* TlAsO3 (P-31c): r2SCAN+rVV10 calculated smallest direct gap 2.89 eV, calculated electronic band gap E$_{g}$ with SOC included 2.33 eV
* CaPuV2O8 (I-4m2): HSE06 calculated smallest direct gap 3.28 eV